Relaxed structures from a DFT study of an O vacancy near the interface of amorphous La2O3 on amorphous SiO2

They can include metastable forms and reference structures, such as a clean host or a free molecule. Learned potentials proposed many of the starting structures, and made any amorphous part.

A reaction's end (La36O123Si35), relaxed in r2SCAN:
194
Lattice="11 0 0 0 11 0 0 0 26.0342" pbc="T T T"
Si 1.299 3.932 0.082
La 4.891 10.472 0.089
O 5.666 8.129 0.272
O 0.901 8.245 0.296
La 1.299 0.885 0.444
O 7.363 10.853 0.599
O 9.923 0.473 0.823
La 8.678 3.033 0.814
O 0.052 3.298 0.896
O 2.665 3.397 0.856
La 10.267 6.522 0.93
O 2.983 10.435 1.085
La 2.756 7.124 1.368
O 5.905 3.329 1.596
O 8.711 5.009 2.214
O 5.343 10.628 2.476
O 0.836 6.171 2.615
O 9.546 8.377 2.583
La 7.247 9.081 2.562
La 6.36 5.419 2.787
O 1.207 0.942 2.853
O 8.464 2.047 2.887
O 4.043 5.858 2.923
La 10.036 0.116 3.274
La 2.673 4.005 3.334
La 6.216 1.672 3.441
O 2.583 8.327 3.371
La 3.058 10.601 3.477
O 6.363 7.548 4.021
La 0.206 7.665 4.242
O 3.665 2.187 4.328
La 9.481 4.04 4.29
O 6.78 4.054 4.508
O 8.03 10.184 4.484
O 0.906 3.855 4.856
O 0.523 10.036 4.945
O 10.124 1.763 5.001
La 4.001 7.36 5.035
La 1.286 1.656 5.567
O 3.626 5.059 5.603
O 9.575 6.04 5.571
O 6.285 1.442 5.727
O 3.436 9.994 5.853
La 7.598 8.312 6.109
O 1.724 7.428 6.176
La 5.283 3.519 6.289
La 8.448 0.947 6.399
La 1.572 5.14 6.85
O 5.463 7.959 6.92
La 1.471 9.6 7.053
O 1.603 2.716 7.579
O 8.73 3.031 7.598
O 7.498 10.216 7.592
La 5.043 10.44 7.609
O 10.619 0.255 7.756
La 8.807 5.547 7.922
O 6.328 4.851 8.083
O 8.862 7.839 8.062
O 5.143 1.933 8.303
O 10.959 5.074 8.604
O 2.883 10.741 8.601
O 2.947 5.404 8.77
La 10.606 2.605 9.037
La 4.916 6.629 9.023
La 9.397 9.818 9.2
La 3.112 2.237 9.357
La 7.034 2.871 9.362
O 5.067 9.022 9.711
O 8.886 1.309 10.083
O 8.54 4.499 10.22
La 1.322 5.781 10.448
O 0.354 8.813 10.459
O 1.227 3.433 10.64
La 2.786 9.675 10.776
O 6.176 6.495 11.146
O 3.239 7.106 11.115
O 2.602 0.969 11.175
O 4.142 3.556 11.448
O 8.552 9.775 11.454
O 6.472 2.13 11.643
La 6.384 8.791 11.61
La 8.054 5.313 12.201
La 8.557 1.067 12.284
Si 5.309 2.946 12.416
O 4.782 10.334 12.382
La 1.981 2.544 12.616
O 10.696 6.245 12.577
La 10.425 8.744 12.636
La 4.323 5.995 12.772
O 10.942 1.437 12.875
O 1.71 9.631 13.017
O 1.95 5.021 13.135
O 5.937 4.237 13.168
O 8.852 3.328 13.294
O 4.462 1.876 13.411
O 8.271 7.61 13.353
Si 4.548 0.23 13.695
Si 0.604 5.65 13.782
O 5.759 7.638 13.854
O 9.809 10.568 14.158
Si 2.401 10.271 14.325
Si 10.805 0.8 14.374
O 5.934 0.145 14.613
Si 7.204 7.721 14.572
Si 9.526 3.479 14.741
O 10.764 4.565 14.673
O 1.041 6.918 14.78
O 1.325 0.408 14.925
O 10.148 2.052 15.253
O 2.667 8.977 15.326
O 3.565 6.362 15.38
O 7.38 9.102 15.428
O 7.508 6.523 15.645
Si 2.305 7.439 15.655
O 8.348 4.029 15.751
Si 6.664 10.463 15.893
O 5.675 4.775 16.183
Si 7.29 5.104 16.365
O 7.753 0.476 16.562
Si 4.258 5.434 16.584
O 3.134 4.32 16.958
O 5.509 10.171 16.985
O 2.09 7.383 17.265
O 0.962 2.896 17.695
O 4.466 6.448 17.833
Si 8.253 1.155 17.942
O 9.863 1.348 18.039
O 7.602 5.16 17.97
O 7.536 2.587 18.197
Si 2.375 3.531 18.156
Si 3.292 7.451 18.366
Si 5.168 9.857 18.522
O 3.385 2.354 18.606
O 3.859 8.931 18.559
Si 10.737 2.544 18.706
O 9.749 3.821 18.897
Si 8.128 3.934 18.892
O 7.835 0.269 19.209
O 6.441 9.107 19.227
O 4.823 0.236 19.299
O 1.947 4.505 19.388
Si 3.747 1.321 19.795
O 2.766 6.938 19.777
Si 7.583 9.934 20.04
O 0.342 2.151 20.165
O 2.419 0.547 20.297
O 9.016 9.214 20.283
O 7.617 4.065 20.423
Si 2.474 5.538 20.511
O 4.376 2.216 20.996
Si 1.075 1.024 21.081
O 3.841 4.877 21.062
O 0.31 8.218 21.198
O 0.024 10.815 21.189
Si 10.24 9.42 21.349
O 6.894 10.336 21.442
O 1.462 5.933 21.724
Si 4.366 3.582 21.857
Si 7.422 3.843 22.007
Si 1.323 7.489 22.234
O 2.851 8.091 22.211
O 5.843 3.904 22.385
O 1.579 1.607 22.509
O 7.955 2.386 22.513
O 8.122 5.025 22.839
O 9.552 9.414 22.799
Si 6.282 10.165 22.897
O 4.734 9.718 23.005
O 3.447 3.389 23.178
Si 3.855 8.409 23.42
O 6.304 0.596 23.66
O 0.813 7.781 23.736
O 7.14 9.082 23.736
Si 2.404 2.245 23.76
O 4.893 7.241 23.813
Si 7.505 1.69 23.921
Si 8.714 8.734 23.971
O 8.932 7.156 24.06
Si 8.263 5.692 24.308
O 8.752 0.874 24.577
O 1.318 3.043 24.683
O 0.917 10.378 24.701
O 3.317 1.381 24.777
O 3.017 8.734 24.785
Si 1.306 8.866 24.91
O 6.958 2.754 24.974
O 6.809 5.958 25.02
O 9.172 4.923 25.348
Si 5.477 6.863 25.307
O 9.136 9.338 25.408
La 4.791 3.542 25.697
Si 8.793 10.866 25.896
O 1.299 5.512 25.962
O 4.468 5.824 26.013

A reaction's end (HLa36O123Si35, net moment 1 μB), relaxed in HSE06:
195
Lattice="11 0 0 0 11 0 0 0 26.0342" pbc="T T T"
Si 1.358 3.901 0.065
La 4.933 10.46 0.095
O 5.69 8.126 0.264
O 1.026 8.21 0.31
La 1.342 0.891 0.464
O 7.426 10.807 0.614
O 9.99 0.409 0.842
La 8.732 3.028 0.784
O 2.719 3.362 0.842
O 0.115 3.255 0.869
La 10.341 6.506 0.894
O 3.046 10.535 1.095
La 2.829 7.034 1.405
O 6.085 3.315 1.558
O 8.818 4.966 2.211
O 9.485 8.23 2.519
La 7.248 9.007 2.529
O 5.405 10.606 2.454
O 0.921 6.189 2.583
La 6.493 5.348 2.801
O 8.601 2.058 2.854
O 4.124 5.707 2.933
O 1.288 0.925 2.953
La 10.072 0.058 3.297
La 2.748 3.836 3.337
La 6.343 1.59 3.41
O 2.889 8.324 3.361
La 3.157 10.628 3.468
O 6.397 7.484 4.05
O 4.052 2.201 4.098
La 9.588 3.883 4.235
La 0.089 7.526 4.227
O 7.962 10.205 4.406
O 6.96 4.095 4.558
O 0.978 3.69 4.845
O 0.32 9.772 4.838
La 4.009 7.112 4.955
O 10.12 1.638 5.063
O 3.567 4.88 5.61
O 9.928 5.792 5.642
La 1.265 1.546 5.732
O 6.384 1.472 5.712
O 1.762 7.319 6.028
O 2.971 10.749 5.987
La 7.385 8.501 6.119
La 5.357 3.477 6.203
La 8.467 0.945 6.492
La 1.418 5.116 6.756
O 5.23 8.157 6.855
La 1.306 9.42 6.991
O 8.693 3.034 7.636
O 7.327 10.275 7.64
O 1.44 2.754 7.71
La 4.837 10.507 7.702
O 10.53 10.963 7.724
La 8.752 5.548 7.794
O 8.732 7.841 7.901
O 6.25 4.896 8.09
O 5.005 1.988 8.28
O 10.878 5.21 8.596
O 2.831 9.729 8.607
O 2.893 5.408 8.805
La 4.82 6.786 9.049
La 10.54 2.824 9.225
La 9.275 9.736 9.207
La 3.148 2.944 9.324
La 6.989 2.892 9.317
O 5.209 9.107 9.815
O 8.868 1.347 10.084
O 8.536 4.472 10.179
La 1.164 6.105 10.402
O 0.116 8.554 10.52
O 1.163 3.717 10.694
O 2.582 1.2 10.793
La 2.85 9.781 10.829
O 6.115 6.532 11.135
O 3.204 7.216 11.112
O 4.15 3.698 11.508
O 8.503 9.817 11.502
O 6.466 2.245 11.634
La 6.372 8.824 11.703
La 7.987 5.318 12.148
La 8.551 1.122 12.264
Si 5.313 3.028 12.444
O 4.755 10.409 12.44
La 1.981 2.588 12.488
O 10.761 6.285 12.598
La 10.351 8.752 12.683
La 4.269 6.029 12.766
O 10.953 1.544 12.864
O 1.65 9.782 12.993
O 5.938 4.307 13.205
O 8.836 3.398 13.277
O 1.984 5.01 13.259
O 4.436 1.942 13.388
O 8.249 7.555 13.374
Si 4.51 0.31 13.745
Si 0.627 5.673 13.823
O 5.743 7.609 13.877
O 9.776 10.68 14.096
Si 2.34 10.353 14.332
Si 10.782 0.893 14.354
Si 7.183 7.719 14.591
O 5.858 0.236 14.698
Si 9.495 3.554 14.729
O 10.722 4.638 14.7
O 1.041 6.956 14.817
O 1.271 0.469 14.953
O 10.106 2.123 15.236
O 2.63 9.034 15.283
O 7.358 9.169 15.325
O 3.564 6.431 15.408
O 8.31 4.097 15.729
O 7.491 6.607 15.742
Si 2.303 7.501 15.673
Si 6.648 10.489 15.903
O 5.67 4.835 16.212
Si 7.281 5.156 16.4
O 7.753 0.478 16.572
Si 4.254 5.496 16.603
O 3.135 4.383 16.982
O 5.54 10.111 17.011
H 10.146 8.837 17.084
O 2.111 7.49 17.283
O 1.002 2.906 17.707
O 4.47 6.505 17.849
Si 8.291 1.159 17.935
O 9.9 1.359 18.014
O 7.621 5.161 17.997
O 7.577 2.588 18.197
Si 2.412 3.545 18.164
Si 3.3 7.497 18.397
O 3.444 2.368 18.559
Si 5.212 9.86 18.561
Si 10.771 2.544 18.703
O 3.892 8.956 18.652
O 9.787 3.822 18.887
Si 8.168 3.93 18.898
O 7.901 0.264 19.201
O 4.886 0.268 19.289
O 6.489 9.118 19.26
O 1.998 4.471 19.435
Si 3.802 1.354 19.764
O 2.746 6.931 19.774
Si 7.652 9.94 20.043
O 0.359 2.136 20.163
O 2.473 0.585 20.262
O 9.082 9.216 20.274
O 7.68 4.042 20.432
Si 2.508 5.538 20.533
O 4.418 2.261 20.955
Si 1.132 1.028 21.066
O 3.89 4.915 21.086
O 0.357 8.201 21.212
O 0.112 10.795 21.172
Si 10.306 9.417 21.34
O 6.985 10.363 21.446
Si 4.418 3.603 21.85
O 1.506 5.93 21.752
Si 7.477 3.825 22.012
O 2.903 8.086 22.205
Si 1.377 7.488 22.25
O 5.899 3.904 22.37
O 1.645 1.596 22.495
O 8 2.368 22.524
O 8.18 5.006 22.838
O 9.613 9.436 22.785
Si 6.356 10.146 22.884
O 4.81 9.697 22.951
O 3.509 3.378 23.169
Si 3.916 8.414 23.4
O 6.375 0.556 23.68
Si 2.47 2.231 23.749
O 7.206 9.045 23.699
O 4.929 7.235 23.81
O 0.89 7.8 23.753
Si 7.556 1.671 23.931
Si 8.782 8.726 23.943
O 9.022 7.15 24.006
Si 8.326 5.706 24.288
O 8.803 0.883 24.619
O 1.377 3.02 24.667
O 3.382 1.377 24.768
O 3.099 8.781 24.764
O 0.976 10.373 24.758
Si 1.396 8.869 24.933
O 6.991 2.741 24.962
O 6.885 6.01 24.997
O 9.216 4.94 25.344
Si 5.529 6.863 25.295
O 9.188 9.322 25.382
La 4.858 3.519 25.733
Si 8.851 10.837 25.91
O 1.358 5.476 25.954
O 4.549 5.798 26

A reaction's end (HLa36O123Si35, net moment 1 μB), relaxed in HSE06:
195
Lattice="11 0 0 0 11 0 0 0 26.0342" pbc="T T T"
O 4.577 5.787 0.002
Si 1.356 3.887 0.065
La 4.891 10.463 0.095
O 5.686 8.133 0.27
O 0.969 8.18 0.317
La 1.317 0.881 0.484
O 7.408 10.797 0.592
La 8.704 3.017 0.789
O 9.97 0.402 0.86
O 0.1 3.25 0.858
O 2.71 3.35 0.855
La 10.315 6.467 0.906
O 3.006 10.503 1.113
La 2.799 7.015 1.402
O 6.085 3.299 1.561
O 8.786 4.953 2.212
O 9.452 8.213 2.533
La 7.22 9.001 2.499
O 5.37 10.603 2.451
O 0.896 6.153 2.587
La 6.454 5.344 2.802
O 8.579 2.051 2.861
O 4.083 5.696 2.941
O 1.272 0.924 2.961
La 10.039 0.051 3.312
La 2.703 3.821 3.344
La 6.323 1.568 3.424
O 2.796 8.302 3.374
La 3.116 10.607 3.48
O 6.327 7.5 4.036
O 4.031 2.205 4.118
La 0.089 7.531 4.223
La 9.556 3.872 4.25
O 7.904 10.236 4.37
O 6.926 4.117 4.569
O 0.305 9.777 4.849
O 0.945 3.662 4.859
La 3.942 7.099 4.965
O 10.089 1.624 5.074
O 3.506 4.879 5.614
O 6.358 1.488 5.725
O 9.954 5.763 5.652
La 1.232 1.533 5.754
O 2.936 10.733 6.018
O 1.721 7.314 6.057
La 7.257 8.532 6.089
La 5.298 3.476 6.191
La 8.435 0.936 6.502
La 1.355 5.107 6.765
O 5.117 8.161 6.895
La 1.253 9.412 7.029
O 8.658 3.044 7.59
O 7.22 10.286 7.635
O 1.39 2.738 7.742
La 4.745 10.539 7.74
O 10.443 10.884 7.706
La 8.709 5.544 7.771
O 8.591 7.822 7.806
O 6.185 4.899 8.092
O 4.914 1.999 8.277
O 10.835 5.205 8.61
O 2.71 9.83 8.706
O 2.846 5.406 8.844
La 4.753 6.797 9.069
La 10.472 2.84 9.242
La 9.131 9.673 9.165
La 6.939 2.887 9.262
La 3.088 2.973 9.364
O 5.097 9.217 9.903
O 8.795 1.342 10.038
O 8.501 4.454 10.132
La 1.08 6.102 10.438
O 10.791 8.312 10.436
O 1.095 3.673 10.737
O 2.611 1.222 10.888
La 2.893 9.864 10.914
O 6.056 6.578 11.123
O 3.145 7.256 11.117
O 8.345 9.805 11.44
O 6.432 2.345 11.579
O 4.087 3.747 11.569
La 6.274 8.839 11.784
La 7.962 5.302 12.107
La 8.448 1.116 12.23
Si 5.318 3.126 12.442
La 1.944 2.578 12.554
La 10.126 8.661 12.601
O 10.642 6.212 12.665
O 4.744 10.478 12.708
La 4.2 6.064 12.764
O 10.952 1.44 12.94
O 1.346 9.516 12.915
O 8.803 3.356 13.242
O 5.956 4.414 13.169
O 1.934 5.026 13.219
O 8.117 7.514 13.347
O 4.587 2.055 13.485
Si 0.561 5.596 13.847
Si 4.885 0.496 13.934
O 5.654 7.633 13.953
O 9.475 10.659 13.98
Si 1.958 10.13 14.265
Si 10.57 0.76 14.37
O 6.438 0.395 14.543
Si 7.115 7.683 14.62
Si 9.448 3.464 14.706
O 10.75 4.451 14.678
O 0.946 6.796 14.933
O 0.878 0.066 15.091
H 4.019 0.279 15.101
O 2.526 8.886 15.18
O 9.951 2.009 15.254
O 3.533 6.351 15.379
O 7.403 9.091 15.388
O 8.297 4.06 15.701
O 7.466 6.554 15.731
Si 2.248 7.378 15.685
Si 6.906 10.536 15.866
O 5.674 4.752 16.173
Si 7.272 5.104 16.383
Si 4.268 5.433 16.557
O 8.026 0.329 16.719
O 5.619 10.359 16.848
O 3.155 4.321 16.928
O 2.151 7.426 17.303
O 1.02 2.938 17.748
O 4.524 6.444 17.79
O 7.627 5.13 17.977
Si 8.411 1.138 18.057
O 10.009 1.341 18.178
O 7.668 2.572 18.164
Si 2.438 3.577 18.167
Si 3.408 7.492 18.34
O 4.018 8.965 18.401
Si 5.283 9.95 18.369
O 3.45 2.406 18.61
Si 10.834 2.589 18.794
O 9.818 3.847 18.942
Si 8.196 3.925 18.894
O 6.594 9.212 19.014
O 4.887 0.273 19.216
O 7.937 0.38 19.39
O 2.053 4.608 19.361
Si 3.819 1.34 19.762
O 2.965 7.008 19.794
Si 7.651 9.938 20.01
O 0.469 2.231 20.248
O 9.089 9.226 20.246
O 2.493 0.561 20.262
O 7.671 4.037 20.417
Si 2.599 5.606 20.505
O 4.448 2.211 20.976
Si 1.172 1.03 21.09
O 3.911 4.872 21.088
O 0.382 8.257 21.194
O 0.091 10.844 21.152
Si 10.304 9.45 21.318
O 6.843 10.132 21.386
O 1.564 6 21.694
Si 4.439 3.564 21.856
Si 7.496 3.837 22.003
Si 1.394 7.537 22.235
O 2.91 8.157 22.233
O 5.919 3.875 22.372
O 1.703 1.525 22.536
O 8.069 2.405 22.529
O 8.171 5.045 22.814
O 9.6 9.448 22.76
Si 6.349 10.103 22.89
O 4.798 9.721 23.114
O 3.537 3.343 23.183
Si 3.901 8.412 23.463
O 6.443 0.561 23.57
O 0.878 7.804 23.738
O 7.217 9.029 23.719
Si 2.506 2.199 23.777
O 4.907 7.214 23.829
Si 7.587 1.679 23.908
Si 8.799 8.727 23.936
O 9.052 7.153 24.01
Si 8.333 5.716 24.277
O 8.821 0.899 24.629
O 1.4 2.993 24.674
O 3.417 1.36 24.811
O 3.068 8.723 24.829
O 0.977 10.359 24.775
O 6.976 2.717 24.948
O 6.901 6.034 24.997
Si 1.365 8.846 24.952
O 9.207 4.921 25.326
Si 5.535 6.861 25.311
O 9.207 9.334 25.37
La 4.858 3.506 25.746
O 1.359 5.462 25.948
Si 8.844 10.838 25.908

A reaction's end (La36O123Si35), relaxed in HSE06:
194
Lattice="11 0 0 0 11 0 0 0 26.0342" pbc="T T T"
La 4.939 10.503 0.033
Si 1.365 3.88 0.077
O 5.642 8.151 0.242
O 1.009 8.226 0.265
La 1.329 0.852 0.467
O 7.415 10.782 0.564
La 8.754 3.026 0.818
O 2.735 3.345 0.846
O 9.97 0.402 0.852
O 0.132 3.212 0.886
La 10.361 6.524 0.898
O 3.054 10.485 1.063
La 2.854 7.171 1.397
O 6.071 3.401 1.562
O 8.877 4.943 2.263
O 5.423 10.739 2.401
O 9.411 8.207 2.498
O 0.978 6.3 2.581
La 7.213 9.082 2.554
La 6.526 5.447 2.779
O 1.247 0.791 2.949
O 8.558 2.042 2.899
O 4.159 5.799 2.917
La 10.058 0.029 3.319
La 2.745 4.011 3.303
O 3.034 8.413 3.343
La 6.29 1.731 3.398
La 3.243 10.672 3.424
O 3.842 2.218 4.148
O 6.399 7.531 4.066
La 9.534 3.866 4.304
La 10.942 7.447 4.281
O 6.863 4.137 4.506
O 7.934 10.197 4.455
O 0.949 3.838 4.783
O 0.05 9.639 4.945
La 4.02 7.18 4.973
O 10.215 1.637 5.066
La 1.44 1.647 5.548
O 3.578 4.946 5.6
O 6.426 1.583 5.668
O 9.744 5.825 5.658
O 1.712 7.345 6.013
O 2.914 10.713 5.964
La 7.449 8.449 6.142
La 5.355 3.542 6.246
La 8.464 0.909 6.418
La 1.462 5.14 6.781
O 5.281 8.141 6.875
La 1.251 9.465 6.979
O 1.576 2.736 7.589
O 8.729 2.987 7.645
O 7.354 10.271 7.618
La 4.85 10.409 7.774
O 10.537 0.145 7.9
La 8.765 5.54 7.903
O 8.787 7.851 7.981
O 6.238 4.876 8.082
O 5.058 1.939 8.292
O 10.906 5.136 8.585
O 2.845 9.534 8.588
O 2.9 5.338 8.812
La 10.629 2.544 9.034
La 4.802 6.775 9.08
La 3.192 2.876 9.297
La 7.03 2.853 9.338
La 9.26 9.776 9.264
O 5.263 9.069 9.791
O 8.88 1.347 10.132
O 8.412 4.553 10.201
La 1.158 5.93 10.425
O 1.145 3.591 10.621
O 0.166 8.716 10.586
O 2.516 1.113 10.709
La 2.664 9.686 10.818
O 3.155 7.16 11.104
O 6.047 6.53 11.182
O 4.123 3.641 11.493
O 8.467 9.817 11.538
O 6.449 2.201 11.651
La 6.324 8.829 11.736
La 7.944 5.314 12.19
La 8.548 1.122 12.311
La 1.953 2.509 12.427
Si 5.282 2.984 12.443
O 4.646 10.351 12.437
O 10.691 6.26 12.588
La 10.32 8.751 12.72
La 4.243 6.004 12.771
O 10.948 1.509 12.924
O 1.598 9.774 13.043
O 5.886 4.266 13.215
O 1.913 4.973 13.167
O 8.816 3.381 13.306
O 4.393 1.894 13.375
O 8.205 7.558 13.391
Si 4.461 0.264 13.742
Si 0.584 5.644 13.793
O 5.703 7.591 13.915
O 9.748 10.662 14.15
Si 10.766 0.865 14.415
Si 2.31 10.325 14.376
Si 7.148 7.707 14.617
O 5.838 0.185 14.659
O 10.707 4.621 14.709
Si 9.482 3.536 14.754
O 1.03 6.924 14.779
O 1.241 0.423 15.03
O 10.088 2.109 15.274
O 2.619 8.989 15.298
O 3.532 6.373 15.394
O 7.335 9.148 15.367
Si 2.28 7.453 15.662
O 8.301 4.08 15.757
O 7.473 6.585 15.753
Si 6.623 10.485 15.899
O 5.657 4.801 16.215
Si 7.263 5.138 16.416
O 7.718 0.501 16.547
Si 4.237 5.457 16.597
O 3.124 4.343 16.984
O 5.513 10.137 17.015
O 2.081 7.432 17.272
O 0.979 2.885 17.714
O 4.454 6.482 17.828
Si 8.259 1.154 17.925
O 9.869 1.348 18.022
O 7.595 5.151 18.015
O 7.549 2.578 18.22
Si 2.394 3.514 18.168
Si 3.279 7.468 18.376
O 3.42 2.334 18.566
O 3.863 8.934 18.613
Si 5.183 9.842 18.555
Si 10.746 2.529 18.71
O 9.764 3.81 18.897
Si 8.146 3.922 18.914
O 7.861 0.229 19.164
O 4.856 0.233 19.314
O 6.455 9.087 19.254
O 1.988 4.448 19.435
Si 3.778 1.327 19.777
O 2.745 6.908 19.762
Si 7.631 9.911 20.019
O 0.336 2.124 20.169
O 9.068 9.196 20.236
O 2.447 0.564 20.276
O 7.664 4.045 20.45
Si 2.503 5.518 20.526
O 4.4 2.24 20.962
Si 1.105 1.014 21.075
O 3.883 4.894 21.084
O 0.353 8.192 21.167
O 0.08 10.784 21.17
Si 10.287 9.395 21.309
O 6.991 10.344 21.431
O 1.501 5.923 21.74
Si 4.402 3.583 21.854
Si 7.46 3.823 22.03
Si 1.373 7.489 22.212
O 2.897 8.091 22.167
O 5.88 3.883 22.386
O 1.623 1.583 22.502
O 7.998 2.373 22.539
O 9.593 9.387 22.751
O 8.149 5.004 22.867
O 4.809 9.704 22.928
Si 6.359 10.141 22.869
O 3.488 3.364 23.17
Si 3.909 8.421 23.365
O 6.382 0.551 23.666
O 0.876 7.81 23.71
O 7.199 9.041 23.698
Si 2.46 2.21 23.754
O 4.924 7.245 23.778
Si 7.558 1.667 23.942
Si 8.774 8.711 23.936
O 9 7.136 24.036
Si 8.294 5.699 24.319
O 8.817 0.882 24.608
O 1.374 2.997 24.681
O 3.081 8.789 24.72
O 0.963 10.386 24.722
O 3.383 1.353 24.76
Si 1.381 8.88 24.886
O 6.985 2.716 24.992
O 6.845 6.005 25.017
Si 5.492 6.883 25.279
O 9.178 4.938 25.384
O 9.213 9.325 25.356
La 4.857 3.566 25.723
Si 8.853 10.829 25.893
O 1.345 5.454 25.979
O 4.49 5.832 25.972
